Computed values

At the r2SCAN+rVV10 level, a free-standing (-111) film of 6 cation layers cut from monoclinic (P21/c) Hf0.5Zr0.5O2 (Hf and Zr in alternate planes, bare, doped with 1 Ce for Hf per 44 Å² cell, dopants in the middle layers) (remark: not checked against measurements) shows an E<sub>sol</sub> per Ce (fluorite CeO<sub>2</sub> → monoclinic HfO<sub>2</sub>) of 0.909 eV per Ce and a vacuum-level step change abs(ΔE<sub>vac</sub>(doped) − ΔE<sub>vac</sub>(undoped)) of 0.09 eV.